Calculated properties

At the HSE12 level, the BaAg2 (11-20) surface (space group P6/mmm) (14.4 Å thick) (remark: doubtful: it includes the strain energy of another functional's geometry) shows a surface energy per unit area of 0.57 J/m².
According to ADP (force field), the (311) surface of elemental chromium (Cr) (space group Im-3m) (11.5 Å thick) has a surface energy per unit area of 2.35 J/m². As measured, Cr (Im-3m) has a mean surface energy of 2.3 J/m² (at the melting point).
At the N12-SX level, the (0001) surface of Sr3CoC3N3 (space group P63/m) (5.3 Å film) (remark: doubtful: it includes the strain energy of another functional's geometry) shows a surface energy per unit area of 0.60 J/m².
At the BEEF-vdW level, the Ta8Ni (110) surface (space group I4/mmm) (13.5 Å thick) (remark: doubtful: it includes the strain energy of another functional's geometry) shows a surface energy per unit area of 2.73 J/m².
According to r²SCAN+D3(BJ)-ATM, the YZn2Ga2 (100) surface (space group I4/mmm) (8.1 Å thick) (remark: doubtful: the cells may differ in a second way, such as a distortion that only some of them made, so their differences needn't come from the stated change) has a surface energy per unit area of 1.26 J/m².
At the r²SCAN+D3(BJ)-ATM level, the (100) surface of Pd7InSb2As2 (space group C2/m) (8.1 Å film) shows a surface energy per unit area of 1.16 J/m².
According to SevenNet-0 (machine-learned potential), the Mg2CdZn2Se5 (11-20) surface (space group R3m) (4.1 Å thick) has a surface energy per unit area of 0.27 J/m².
According to SevenNet-l3i5 (machine-learned potential), the Hf5MnSb2 (101) surface (space group I4/mcm) (7.3 Å thick) has a surface energy per unit area of 1.22 J/m².
At the PBEsol level, the NiSn2 (010) surface (space group Pnma) (4.0 Å thick) shows a surface energy per unit area of 0.98 J/m².
According to HSE06, the (110) surface of Hf2Pd3Ag (space group P4mm) (7.3 Å film) (remark: doubtful: it includes the strain energy of another functional's geometry) has a surface energy per unit area of 1.59 J/m².
At the r²SCAN level, the half-Heusler TiRhSb (110) surface (10.7 Å thick) shows a surface energy per unit area of 1.68 J/m².
At the PBEsol level, the (100) surface of Ga5PSb4 (space group Imm2) (6.3 Å film) shows a surface energy per unit area of 0.61 J/m².